Simulation summary

rev-vdW-DF2//r2SCAN+rVV10 predicts that fluorinated α-Al2O3 (0001) surface, bridging F density 15.3 nm⁻², following replacement of 0.7 O nm⁻² at 2 F per O (lateral cell area of 1.37 nm²) (remark: a rebuilt layer, which a real surface needn't reach) has a shift of the vacuum level from the unmodified surface (against the potential deep in the slab) of -0.01 eV.
rev-vdW-DF2//r2SCAN+rVV10 predicts that the (0001) surface of β-Si3N4 bearing 6.0 NH2 and 6.0 NH per nm², after 2.0 NH2 per nm² were replaced by Br (lateral cell area of 1.50 nm²) has a shift of the vacuum level from the unmodified surface (against the potential deep in the slab) of 0.91 eV.